[r2SCAN] cubic Th₂Pd₆B (space group #225): incompressibility = 144 GPa
[r2SCAN] MgBeSe2 (space group Pna21): incompressibility = 62 GPa
[r2SCAN] cubic YTi₇N₈ (space group #225): incompressibility = 273 GPa
[r2SCAN] monoclinic Ni₂Cu₅Sn₄Sb₄ (space group #8): incompressibility = 90 GPa
[r2SCAN] rhombohedral Ni₈Sb₁₁Te₅ (space group #146): incompressibility = 91 GPa
[r2SCAN] rhombohedral Mn₄Rh₃Te₄ (space group #160): incompressibility = 93 GPa
[r2SCAN+rVV10] orthorhombic K₃TaTe₄ (space group #62): incompressibility = 16 GPa
[r2SCAN] hexagonal RbSc₂Hf₅N₈ (space group #194): incompressibility = 193 GPa